LaRhIn2 (Cmcm, orthorhombic)
functional: DFT-r2SCAN
ΔH_f: -0.77 eV per atom